Crystal & Case & Theory & e²qQ/h of ²⁷Al [MHz] & net spin within the atom's Voronoi cell [electrons] \\
\hline
wurtzite aluminum nitride & Li substituting for Al neighboring S substituting for N, charge +1, spin 1, about Cs symmetry, nucleus: Al with 4 N at 1.88 to 1.90 Å, 4.62 Å from the atom with the most spin, mean of 2 alike & r²SCAN on HSE06 geometries & -1.99 & 0.003 \\